Simulation summary

Zn-doped rock-salt MgO (4 Zn replacing Mg in 16 formula units), one quasi-random cell, stress-free, space group Fmm2, pseudocubic axes a ≤ b ≤ c
functional: DFT-LDA
remark: not checked against measurements; includes local shifts around the defects
avg. Mg polar shift ∥ a: 0.000 Å
mean Mg polar displacement along the b axis: 0.000 Å
c component of the average Mg polar displacement: 0.000 Å
formal-charge ionic polarization: 0.1 μC/cm2